DFT results

BiSbS$_3$ in C2/m, no. 12; HSE06+D3; d$_{avg}$ (S site to first-shell neighbours): 2.761 Å
niobium vanadium sulfide (Nb$_3$VS$_{10}$) in Pm, no. 6; DFT-r2SCAN; d$_{avg}$ (S site to first-shell neighbours): 2.354 Å
thallium copper titanium sulfide (TlCuTiS$_3$) in P2$_1$/m, no. 11; DFT-HSE06; d$_{avg}$ (S site to first-shell neighbours): 2.405 Å
C$_5$H$_8$S$_3$ in C2/c, no. 15; HSE06+D3; d$_{avg}$ (S site to first-shell neighbours): 1.739 Å
lead sulfide (Pb$_2$S$_3$) in P2$_1$/c, no. 14; DFT-HSE06; d$_{avg}$ (S site to first-shell neighbours): 2.703 Å
gadolinium tantalum sulfide (GdTaS$_4$) in C2/c, no. 15; DFT-PBEsol; d$_{avg}$ (S site to first-shell neighbours): 2.391 Å
Ag$_2$P$_2$S$_7$ in C2/m, no. 12; DFT-r2SCAN; d$_{avg}$ (S site to first-shell neighbours): 2.049 Å
cesium mercury sulfide (Cs$_2$Hg$_2$S$_3$) in C2/m, no. 12; DFT-HSE06; d$_{avg}$ (S site to first-shell neighbours): 2.631 Å
C2H4N2S2 in P21/c; HSE06+D3; d$_{avg}$ (S site to first-shell neighbours): 1.644 Å
calcium sulfide (CaS$_2$) in C2/c, no. 15; DFT-HSE06; d$_{avg}$ (S site to first-shell neighbours): 2.096 Å
Ag3POS3 in Cm; DFT-HSE06; d$_{avg}$ (S site to first-shell neighbours): 2.306 Å
thorium tin sulfide (ThSnS$_3$) in P2$_1$/m, no. 11; DFT-r2SCAN; d$_{avg}$ (S site to first-shell neighbours): 3.041 Å
As2S5 in C2/m; rev-vdW-DF2; d$_{avg}$ (S site to first-shell neighbours): 2.378 Å